Calculated properties

Task: estimate the SevenNet-l3i5 (machine-learned potential) result for a neutral Mg-on-Cu antisite in MgCu2Zn10 in P-1 (26-atom cell, from the pure elements).
Answer: defect formation energy 0.44 eV